Calculated properties

r²SCAN run on tetragonal Be₃WN₄ (space group I-42m, No. 121), (112) face finished: surface energy = 1.64 J/m2
r²SCAN run on monoclinic Ag₄HgGe₂S₇ (space group Cc, No. 9), (11-1) face (remark: may be polar) finished: surface energy = 0.32 J/m2
r²SCAN run on hexagonal LiPb₃SiSe₄Cl₃ (space group P6₃, No. 173), (10-10) face finished: surface energy = 0.21 J/m2
r²SCAN run on trigonal Sc₃HfHgB₇ (space group P-3m1, No. 164), (0001) face finished: surface energy = 0.75 J/m2
r²SCAN run on rhombohedral Au₄Ti₁₁N₈ (space group R-3m, No. 166), (0001) face finished: surface energy = 0.99 J/m2
r²SCAN run on triclinic Co₁₆Si₇BP₈ (space group P1, No. 1), (01-1) face, no spin finished: surface energy = 2.20 J/m2
r²SCAN+rVV10 run on cubic K₂AgSbS₃ (space group P2₁3, No. 198), (110) face finished: surface energy = 0.36 J/m2
r²SCAN run on La5Sm3O12 (space group P3m1), (0001) surface finished: surface energy = 0.90 J/m2
r²SCAN run on Al2SiSe (space group I-42d), (103) surface finished: surface energy = 0.89 J/m2
r²SCAN+rVV10 run on tetragonal Cs₃MgI₅ (space group I4/mcm, No. 140), (211) face finished: surface energy = 0.21 J/m2
r²SCAN run on tetragonal Ba₃Sc₂Te₂O₁₂ (space group P-4m2, No. 115), (210) face (remark: may be polar) finished: surface energy = 1.32 J/m2
r²SCAN+rVV10 run on monoclinic B₂S₃ (space group Cm, No. 8), (11-1) face (remark: may be polar) finished: surface energy = 0.37 J/m2
r²SCAN+rVV10 run on Ca2SnTe3 (space group P-3m1), (01-11) surface finished: surface energy = 0.47 J/m2
r²SCAN run on cubic Li₈Co₇IrC₃₂O₃₂ (space group P-43m, No. 215), (110) face, no spin finished: surface energy = 0.17 J/m2
r²SCAN+rVV10 run on TlSe-type TlInSe₂, (110) face finished: surface energy = 0.31 J/m2
r²SCAN run on orthorhombic Er₆Cu₂Al (space group Immm, No. 71), (010) face finished: surface energy = 1.34 J/m2
GGA-PBEsol run on orthorhombic YPd₂Si (space group Pnma, No. 62), (111) face finished: surface energy = 1.61 J/m2
r²SCAN+rVV10 run on γ-CsSnBr₃, (110) face finished: surface energy = 0.22 J/m2
r²SCAN run on BePdI4 (space group Ibam), (210) surface finished: surface energy = 0.03 J/m2
r²SCAN run on trigonal Pt₈GeB₃ (space group P-3m1, No. 164), (10-10) face finished: surface energy = 0.90 J/m2
r²SCAN run on triclinic PdHf₁₅O₃₂ (space group P1, No. 1), (20-1) face finished: surface energy = 1.52 J/m2
r²SCAN run on monoclinic ThFeGe₂ (space group P2₁/m, No. 11), (10-1) face finished: surface energy = 1.16 J/m2
r²SCAN run on hexagonal IrPt₃Si₂ (space group P-62m, No. 189), (0001) face finished: surface energy = 1.62 J/m2
r²SCAN+rVV10 run on orthorhombic CdBe₃Se₄ (space group Pmn2₁, No. 31), (210) face finished: surface energy = 0.53 J/m2